First-principles data

SCAN predicts that Ti2HfCN2 (space group P3m1) has a ΔE$_f$ of -1.7 eV per atom.
PBEsol predicts that Ge$_4$SnSiN$_8$ (space group Pm) (remark: doubtful) has a ΔE$_f$ of -0.2 eV per atom.
PET-OMat-S (machine-learned potential) gives WSiC2 (space group P3m1) a ΔE$_f$ of 0.3 eV per atom.
PET-OMat-S (machine-learned potential) gives a two-dimensional crystal of Ga$_6$Te$_3$Se$_2$S a ΔE$_f$ of -0.4 eV per atom.
LDA gives a sheet of 4H-SnS2 (space group P63mc) (1 layer) (remark: doubtful: it includes the strain energy of another functional's geometry) a ΔE$_f$ of -0.5 eV per atom.
LDA gives Ga$_2$YLaO$_6$ (space group R32) a ΔE$_f$ of -3.0 eV per atom.
PBE predicts that CuAuInSb (space group P3m1) has a ΔE$_f$ of -0.1 eV per atom.
PBE predicts that low quartz (silicon(IV) oxide) has a ΔE$_f$ of -2.8 eV per atom. In experiments on it, the formation enthalpy is -910.94 kJ/mol (alpha quartz).
PBEsol predicts that RuOsP$_4$ (space group P2$_1$/c) has a ΔE$_f$ of -0.7 eV per atom.
r2SCAN predicts that BaGa4Sn (space group P3m1) has a ΔE$_f$ of -0.3 eV per atom.
PET-OMat-S+D3(BJ) (machine-learned potential) predicts that Hf2N2ClBr (space group R3m) has a ΔE$_f$ of -2.0 eV per atom.
PBE+D3(BJ) predicts that Hf3ZrSeS3Te4 (space group Cm) has a ΔE$_f$ of -1.2 eV per atom.
r2SCAN gives AlN (space group Fm-3m) (remark: doubtful: it includes the strain energy of another functional's geometry) a ΔE$_f$ of -1.5 eV per atom. Experiment gives AlN (P63mc) a formation enthalpy of -76.5 kcal/mol (298 K).
PET-OMat-S (machine-learned potential) predicts that In$_3$AgNa$_2$S$_6$ (space group C2/m) has a ΔE$_f$ of -0.7 eV per atom.
PBE predicts that SnZnMgO$_4$ (space group Imma) has a ΔE$_f$ of -1.8 eV per atom.
PBEsol gives Co$_5$FeV$_2$N$_2$ (space group Fmmm) a ΔE$_f$ of -0.2 eV per atom.